crystal; space group; theory; hyperbolic spectral bandwidth Δ(ħω) [eV]; average interband ε₂ between 800 and 2500 nm
Zr8Sn2Sb; C2/m; DFT (r2SCAN); 0.00; 39
HfNb2Al; P21/m; DFT (r2SCAN); 0.00; 45